DFT results

Calculations on the product complex of the gas-phase silylation Cu(Me-amd) + Si2H6 → Cu(SiH3) + SiH3N(C(CH3)(NCH3))(CH3) (singlet; Me-amd: N,N'-dimethylacetamidinate) with PBE0-D3(BJ)//ωB97X-D3(BJ) (remark: not checked against measurements) yield a 298 K enthalpy referenced to the isolated reactants of -184.1 kJ/mol. Calculations on the product complex of the gas-phase reaction Zr(N(CH3)2)4 + SiH3OH → Zr(N(CH3)2)3(OSiH3) + HN(CH3)2 (singlet; second reactant: a molecular model of a lone silanol, in its smallest model; surface modeled: silica) with ωB97M-V//ωB97X-D3(BJ) (remark: not checked against measurements) yield a 298 K enthalpy referenced to the isolated reactants of -160.9 kJ/mol. With PBE0-D3(BJ)//ωB97X-D3(BJ), we obtain for the reactant complex (RC) for the abstraction HfF4(g) + SiH3(g) → HfF3(g) + SiH3F(g) (spin doublet) (remark: not checked against measurements; strong spin-orbit coupling is left out) a 298 K enthalpy referenced to the isolated reactants of -17.4 kJ/mol. With ωB97M-V//ωB97X-D3(BJ), we obtain for the reactant complex of the gas-phase abstraction Cu(acac)2 + OH → Cu(CH3C(O)CHC(CH2)O)(acac) + H2O (triplet; acac: acetylacetonate) (remark: not checked against measurements) a 298 K enthalpy referenced to the isolated reactants of -55.2 kJ/mol. Calculations on the reactant complex (RC) for Si(CH3)3(OCH3) + Si(OH)2(OSiH3)2 → Si(CH3)3(OSi(OH)(OSiH3)2) + CH3OH (gas phase) (singlet; second reactant: a molecular model of a geminal silanol; surface modeled: silica) with ωB97M-V//ωB97X-D3(BJ) (remark: not checked against measurements) yield a 298 K enthalpy referenced to the isolated reactants of -42.3 kJ/mol. Calculations on the reactant complex of the gas-phase addition Mo((CH3)3CN)2(N(CH3)2)2 + H2O → Mo((CH3)3CNH)((CH3)3CN)(N(CH3)2)2(OH) (singlet spin state) with PBE0-D3(BJ)//ωB97X-D3(BJ) (remark: not checked against measurements) yield a 298 K enthalpy referenced to the isolated reactants of -23.9 kJ/mol. With PW6B95-D3(BJ)//ωB97X-D3(BJ), we obtain for the reactant complex of the gas-phase oxidative addition Ru(CH2CHCHCH2)(CO)2 + HCl → RuH(CH2CHCHCH2)Cl(CO)2 (singlet) (remark: not checked against measurements) a 298 K enthalpy referenced to the isolated reactants of -35.3 kJ/mol. With ωB97M-V//ωB97X-D3(BJ), we obtain for a gas-phase ligand-exchange intermediate (reactants HfF4 + AlH(CH3)2, products HfHF3 + Al(CH3)2F) (on the singlet surface, new bonds made with the old ones still present) (remark: not checked against measurements) a 298 K enthalpy referenced to the isolated reactants of -119.9 kJ/mol. With PW6B95-D3(BJ)//ωB97X-D3(BJ), we obtain for the pre-reactive complex in the gas-phase reaction of Al(CH3)3 with (CH3)3CNH2 forming Al((CH3)3CNH)(CH3)2 and CH4 (singlet spin state) (remark: not checked against measurements) a 298 K enthalpy referenced to the isolated reactants of -108.2 kJ/mol. With PBE0-D3(BJ)//ωB97X-D3(BJ), we obtain for the reactant complex of the gas-phase insertion WBr5 + SiH2 → W(SiH2Br)Br4 (doublet) (remark: not checked against measurements; strong spin-orbit coupling is left out) a 298 K enthalpy referenced to the isolated reactants of -143.8 kJ/mol. With r2SCAN-D4//ωB97X-D3(BJ), we obtain for the encounter complex for gas-phase conversion of ZrF4 and AlH(CH3)2 into ZrHF3 and Al(CH3)2F by ligand exchange (singlet spin state) (remark: not checked against measurements) a 298 K enthalpy referenced to the isolated reactants of -89.6 kJ/mol. Calculations on the product complex of the gas-phase ligand exchange BBr3 + Al(CH3)3 → BBr2CH3 + Al(CH3)2Br (singlet) with PW6B95-D3(BJ)//ωB97X-D3(BJ) (remark: not checked against measurements) yield a 298 K enthalpy referenced to the isolated reactants of -168.8 kJ/mol. Calculations on the product complex of the gas-phase reaction Hf(MeCp)2(CH3)2 + Si(OH)2(OSiH3)2 → Hf(OSi(OH)(OSiH3)2)(MeCp)(CH3)2 + MeCpH (singlet; second reactant: a molecular model of a geminal silanol; surface modeled: silica; MeCpH: 1-methylcyclopentadiene) with PBE0-D3(BJ)//ωB97X-D3(BJ) (remark: not checked against measurements) yield a 298 K enthalpy referenced to the isolated reactants of -55.5 kJ/mol. Calculations on the encounter complex for gas-phase conversion of RhF6 and Si2H6 into RhHF5 and SiH3SiH2F by ligand exchange (S = 3/2) with PW6B95-D3(BJ)//ωB97X-D3(BJ) (remark: not checked against measurements) yield a 298 K enthalpy referenced to the isolated reactants of -233.5 kJ/mol. With PBE0-D3(BJ)//ωB97X-D3(BJ), we obtain for the encounter complex for gas-phase conversion of IrF6 and Al(C2H5)3 into Ir(C2H5)F5 and Al(C2H5)2F by ligand exchange (S = 3/2) (remark: not checked against measurements; strong spin-orbit coupling is left out) a 298 K enthalpy referenced to the isolated reactants of -261.3 kJ/mol. Calculations on an intermediate of the gas-phase ligand exchange Pt(MeCp)(CH3)3 + Al(CH3)3 → Pt(CH3)4 + Al(MeCp)(CH3)2 (on the singlet surface, new bonds made with the old ones still present) with PBE0-D3(BJ)//ωB97X-D3(BJ) (remark: not checked against measurements) yield a 298 K enthalpy referenced to the isolated reactants of -27.2 kJ/mol. With r2SCAN-D4//ωB97X-D3(BJ), we obtain for the product complex of the gas-phase ligand exchange AlH(CH3)2 + BCl3 → AlH(CH3)Cl + BCl2CH3 (singlet) (remark: not checked against measurements) a 298 K enthalpy referenced to the isolated reactants of -218.3 kJ/mol. Calculations on the reactant complex of the gas-phase reaction Hf(CH3O)3Cp + cyclo[OSiH2OSiH2] → Hf(OSiH2OSiH2OCH3)(CH3O)2Cp (singlet; second reactant: a molecular model of a siloxane ring of two Si; surface modeled: silica) with PW6B95-D3(BJ)//ωB97X-D3(BJ) (remark: not checked against measurements) yield a 298 K enthalpy referenced to the isolated reactants of -60.6 kJ/mol. With r2SCAN-D4//ωB97X-D3(BJ), we obtain for the encounter complex for gas-phase conversion of MoCl4 and SiH2Cl2 into MoHCl3 and SiHCl3 by ligand exchange (multiplicity = 3) (remark: not checked against measurements) a 298 K enthalpy referenced to the isolated reactants of -10.7 kJ/mol. Calculations on the reactant complex of the gas-phase protolysis Al(CH3)2Cl + N2H4 → Al(NH2NH)(CH3)Cl + CH4 (singlet) with r2SCAN-D4//ωB97X-D3(BJ) (remark: not checked against measurements) yield a 298 K enthalpy referenced to the isolated reactants of -125.6 kJ/mol. With PBE0-D3(BJ)//ωB97X-D3(BJ), we obtain for the post-reaction complex of the ligand exchange TaF5 + AlH3 → TaHF4 + AlH2F in the gas phase (singlet spin state) (remark: not checked against measurements) a 298 K enthalpy referenced to the isolated reactants of -130.7 kJ/mol. With ωB97M-V//ωB97X-D3(BJ), we obtain for the product complex of the gas-phase ligand exchange Ir(acac)(CO)2 + SiH3N(CH3)2 → Ir(N(CH3)2)(CO)2 + SiH3OC(CH3)(CHC(CH3)(O)) (singlet; acac: acetylacetonate) (remark: not checked against measurements) a 298 K enthalpy referenced to the isolated reactants of 69.3 kJ/mol. Calculations on the Al(C2H5)3···N2H4 precursor complex on the gas-phase protolysis pathway to Al(NH2NH)(C2H5)2 + C2H6 (singlet spin state) with PBE0-D3(BJ)//ωB97X-D3(BJ) (remark: not checked against measurements) yield a 298 K enthalpy referenced to the isolated reactants of -106.5 kJ/mol. With ωB97M-V//ωB97X-D3(BJ), we obtain for the reactant complex (RC) for the abstraction RhCl3(g) + CH3(g) → RhCl2(g) + CH3Cl(g) (spin doublet) (remark: not checked against measurements; a ground state's spin is unsure) a 298 K enthalpy referenced to the isolated reactants of -202.7 kJ/mol.